First-principles data

| Compound | Symmetry | Method | E_surf [J/m2] |
|---|---|---|---|
| Li4(BH4)(NH2)3 (110) | I2_13, #199 | r²SCAN | 0.32 |